Within r2SCAN, B1 Nb1 Si1 (Cmcm, No. 63) is found to have a volume of 11.7 Å³ per atom.